At the ωB97M-V//ωB97X-D3(BJ) level, the gas-phase dissociative electron attachment e⁻ + WF5(NEt2) → WF4(NEt2) + F⁻ (remark: not checked against measurements) shows a thermodynamic threshold energy at 0 K of 1.01 eV.